{"compound": "Ta2N", "space_group": "P-31m, trigonal", "system": "solute In atoms, rich limits set by the pure elements or spontaneous vacancies, ignoring other compounds", "method": "RPBE on r²SCAN geometries", "remark": "the same calculation in r2SCAN missed its lab check", "equilibrium activation energy of diffusion by Ta vacancies, from its most stable site (Ta-rich) [eV]": 5.58, "equilibrium activation energy of diffusion by Ta vacancies, from its most stable site (N-rich) [eV]": 4.40}
{"compound": "TaN", "space_group": "P-62m, hexagonal", "system": "solute Zr atoms, rich limits set by the pure elements or spontaneous vacancies, ignoring other compounds", "method": "DFT (r2SCAN)", "remark": "this method missed its lab check; may not be converged with the cell's size; this route is in doubt", "equilibrium activation energy of diffusion by Ta vacancies, from its most stable site (Ta-rich) [eV]": 6.56, "equilibrium activation energy of diffusion by Ta vacancies, from its most stable site (N-rich) [eV]": 3.86}